Calculated properties

Task: estimate the HSE06 result for Cl$_{\mathrm{O}}$ in tetragonal HfBa$_2$O$_4$ (#139) (site 4e at 0 0 0.16).
Answer: (+1/0) level relative to the valence band maximum 4.85 eV and (+1/0) level's depth below the conduction band minimum 0.00 eV